Calculated properties

According to r2SCAN linear response, Monte Carlo, Ni3MnO4 (space group Pm-3m) has an AFM transition temperature T_N from linear-response Jij of 350 K. According to r2SCAN linear response, Monte Carlo, Sr2Cu2CoO2Se2 (space group I4/mmm) has an AFM transition temperature T_N from linear-response Jij of 136 K. According to r2SCAN linear response, Monte Carlo, Pb2VTcO6 (space group P4/nbm) has an AFM transition temperature T_N from linear-response Jij of 586 K. At the r2SCAN linear response, Monte Carlo level, Tl2MnFe2S5 (space group Imm2) shows an AFM transition temperature T_N from linear-response Jij of 568 K. According to r2SCAN linear response, Monte Carlo, Ca3RhO6 (space group R-3c) (transition: Néel) has an AFM transition temperature T_N from linear-response Jij of 78 K. According to r2SCAN linear response, Monte Carlo, LiMnP (space group P4/nmm) has an AFM transition temperature T_N from linear-response Jij of 915 K. According to r2SCAN linear response, Monte Carlo, Cu5Fe3S6Cl2 (space group I-43m) (transition: Néel) has an AFM transition temperature T_N from linear-response Jij of 798 K. At the r2SCAN linear response, Monte Carlo level, Li2FeTiO4 (space group Cm) shows an AFM transition temperature T_N from linear-response Jij of 157 K. At the r2SCAN linear response, Monte Carlo level, perovskite NaNiF3 shows an AFM transition temperature T_N from linear-response Jij of 171 K. In the lab, it shows a Néel temperature of 149 K (orthorhombic distorted perovskite). At the r2SCAN linear response, Monte Carlo level, quadruple perovskite TbCu3Fe4O12 shows an AFM transition temperature T_N from linear-response Jij of 606 K. Measurements on TbCu3Fe4O12 (Im-3) find a Néel temperature of 240 K (A-site-ordered quadruple perovskite, coincides with Cu-Fe charge-transfer transition). According to PBE linear response, Monte Carlo, Cs3Mn4Fe2Sb6 (space group C2/m) (transition: Néel) has an AFM transition temperature T_N from linear-response Jij of 275 K.